Computed values

Y–O bond cleavage in Y(OH)F(H2O)-OY(OH)2(H2O) (a cluster model of Y2O3) by HCl in aqueous solution (3 extra explicit H2O, [etchant] = 1 M (pre-associated), not the lowest path found, metal first coordinates the incoming group) was studied in PBE0-D3(BJ)/SMD//B3LYP-D4 (remark: this method missed its lab check; the metal has fewer neighbors than in many solids, so may react far more easily than its film; the metal may hold too few waters; ωB97M-V's barriers on metals are below measured ones; forms with a further bridge, which can be much lower, were left out), where its overall free-energy barrier ΔG‡ (25 °C, largest climb from the reactants or any earlier minimum) equals 46.2 kJ mol⁻¹.